Simulation summary

YSi₃ (I4/mmm, tetragonal), lutetium at the yttrium position (Lu_Y) (17-fold site), substituted fraction x = 1/8 by v2-sregTM → density of states N(E) averaged over approximately E_F ± 0.4 eV 0.358 states/eV per atom
CdSnP₂ chalcopyrite, bismuth at the cadmium position (Bi_Cd), substituted fraction x = 1/8 by HSE (remark: doubtful: it includes the strain energy of another functional's geometry) → substitution energy E_sub 2.7 eV
PrAlH₆ (R3̄m, rhombohedral), (112̄0) surface plane, 9.4 Å slab by r²SCAN → magnetic moment per atom 0.2 μB/atom
Ba₄PI₅ (C2/m, monoclinic) by r²SCAN → heat of formation -2.0 eV/atom